[r2SCAN] ThNi2Zn3 in P6/mmm: E_form = -0.39 eV/atom
[r2SCAN+rVV10] K₃TmV₂O₈ in P3̄m1, no. 164: E_form = -2.87 eV/atom
[r2SCAN] Ti₆PtBi in Pm3̄, no. 200: E_form = -0.42 eV/atom
[r2SCAN+rVV10] Na₂ZnSnO₄ in Pc, no. 7: E_form = -1.76 eV/atom
[r2SCAN+D4] HgAs in P3̄m1, no. 164: E_form = 0.02 eV/atom
[r2SCAN] AlSb in F-43m: E_form = -0.27 eV/atom [expt.: formation enthalpy = -50.4 kJ/mol (298 K)]
[r2SCAN+rVV10] AgBiMo₂O₈ in C2/m, no. 12: E_form = -1.78 eV/atom
[r2SCAN] Zr₂TaC₂ in P3m1, no. 156: E_form = -0.75 eV/atom
[r2SCAN] Pd5Se4 in I4/m: E_form = -0.26 eV/atom
[r2SCANh] V3MoO6 in R3: E_form = -2.57 eV/atom
[HSE06] Be₁₅PbGe₁₆P₃₂ in P4̄, no. 81: E_form = -0.28 eV/atom
[HSE06] SrYCuS₃ in Pnma, no. 62: E_form = -1.90 eV/atom
[r2SCAN+rVV10] GdV₃O₉ in C2/c, no. 15: E_form = -2.79 eV/atom
[r2SCANh] Al₁₆Ti₇NbO₄₀ in Fmm2, no. 42: E_form = -3.29 eV/atom
[r2SCAN] Ag₅Al₄ in Cmcm, no. 63: E_form = -0.02 eV/atom
[r2SCANh] ordered Sr₃Zr₀.₁₂₅Ti₀.₈₇₅O₅ in I4̄m2, no. 119: E_form = -3.19 eV/atom
[rev-vdW-DF2] TaHSe in R3̄m, no. 166: E_form = -0.47 eV/atom
[r2SCAN+rVV10] K3Ag3As2 in R-3m: E_form = -0.43 eV/atom
[r2SCAN+rVV10] La₄Pt₂I in R3̄m, no. 166: E_form = -1.07 eV/atom
[r2SCAN] Co₂BeSi in P4/mmm, no. 123: E_form = -0.45 eV/atom
[r2SCAN] MnRhBe2 in Fm-3m: E_form = -0.49 eV/atom
[r2SCAN] NaPd₂S₃ in P3̄m1, no. 164: E_form = -0.64 eV/atom
[r2SCAN] Li₂ZnCl₄ in Fd3̄m, no. 227: E_form = -1.78 eV/atom
[r2SCAN+D4] As2SeS2 in R-3m: E_form = -0.04 eV/atom